First-principles data

[DFT-r2SCAN] Al2CO (aluminum monoxycarbide) [#187]: formation energy per atom = -1.4 eV atom⁻¹